Calculated properties

CaMg4Se5 [I4/m, #87]
functional: DFT (r2SCAN)
E_form: -1.61 eV per atom

Ac4Sc3O10 [P21/c, #14]
functional: DFT (r2SCAN)
E_form: -3.67 eV per atom

AcTc2Ge2 [I4/mmm]
functional: DFT (r2SCAN)
E_form: -0.43 eV per atom

Ni5AlSe [P4/mmm, #123]
functional: DFT (r2SCAN)
E_form: -0.28 eV per atom

Sb8O9 [R3m]
functional: r2SCAN+rVV10
E_form: -1.17 eV per atom

AgCdAsS3 [P4322, #95]
functional: hybrid DFT (HSE06)
E_form: -0.34 eV per atom

SnOF2 [Cmcm, #63]
functional: r2SCAN+rVV10
E_form: -2.39 eV per atom

CsHf8Zr4N16 [R-3m, #166]
functional: DFT (r2SCAN)
E_form: -1.71 eV per atom